| Crystal | Symmetry | Case | Functional | Atomic volume [Å³/atom] |
|---|---|---|---|---|
| AgBGeSe4 | I-4 | - | DFT-r2SCAN | 23.4 |
| orthorhombic CaNiSi₂ | Cmcm | - | DFT-HSE06 | 16.6 |
| rhombohedral GaCoF₆ | R3̄ | under 7.5 GPa | DFT-r2SCAN | 10.3 |
| rhombohedral Mg₂MoInO₆ | R3 | -1% (0001) biaxial strain | DFT-PBEsol | 10.9 |
| hexagonal Mo₂Co₃Al | P6₃/mmc | - | DFT-r2SCAN | 12.2 |
| orthorhombic HfTi₂VO₈ | C222 | -0.8% (100) biaxial strain | DFT-r2SCAN | 11.8 |
| Cs6H4ClF | C2/m | - | PET-MAD-S 1.6 (machine-learned potential) | 33.0 |
| tetragonal Pt₈Al | I4/mmm | - | DFT-PBEsol | 14.9 |